{"formula": "O vacancy with added OH near the interface of nitrided SiO2 on the polar faces of 4H-SiC", "case": "0.9 Å past interface 1 into nitrided amorphous SiO2 on the 4H-SiC(0001) Si face", "xc": "HSE06", "remark": "one site in one model", "net spin magnetic moment in charge state +1 [μB]": 0.00}
{"formula": "α-Al2O3", "sg": "R-3c", "case": "Hf on Al's site next to La on Al's site, charge +1, atom: Hf with 6 O at 2.01 to 2.07 Å, part of the defect", "xc": "HSE06 ΔSCF on r2SCAN geometries", "remark": "such values missed their lab check, which had only other elements; the frozen core may make Hf's shifts 10 to 20% too large", "Hf 4f binding energy minus that of hafnium substituting for aluminum in charge state +1 [eV]": -0.33}